DFT results

Q: What does r2SCAN give for the (0001) surface plane of HfTaAlC (#187)?
A: The surface energy per unit area is 2.1 J/m2.